DFT results

Within r2SCAN, La4Mg3Rh2 in P2/m is found to have a real permittivity ε′ at 633 nm of -4.7 and an imaginary part of the dielectric constant at a wavelength of 633 nm of 18. Within r2SCAN, Sn$_{3}$Rh$_{4}$MgSr$_{2}$ in P$\bar{4}$m2 is found to have a C$_{abs}$/V of a small sphere in water (400–700 nm) of 24 μm²/μm³ and a C$_{abs}$/V of a small sphere in water (700–1350 nm) of 5.8 μm²/μm³. Within r2SCAN, Sc$_{6}$SbP$_{2}$Se$_{3}$ in C2/m is found to have a 3d-projected local density of states at the Fermi level per eV per scandium atom of 0.64, a 5s-projected local density of states at the Fermi level per eV per antimony atom of 0.005, a 5p-projected local density of states at the Fermi level per eV per antimony atom of 0.10, a 3p-projected local density of states at the Fermi level per eV per phosphorus atom of 0.036 and a 4p-projected local density of states at the Fermi level per eV per selenium atom of 0.059. Within r2SCAN, Ag$_{2}$LaTeO$_{6}$ in P2$_{1}$/c is found to have a bare plasma frequency ω$_{pl}$ of 0.84 eV, a v$_{F}$,rms of 1.38 ×10⁵ m/s, an interconnect figure of merit ρλ of 101 ×10⁻¹⁶ Ω m², a lowest plasma frequency ω$_{p}$ of 0.40 eV, a max. plasma freq. of 1.08 eV and a figure of merit ρλ along the optimal transport axis of 61.7 ×10⁻¹⁶ Ω m².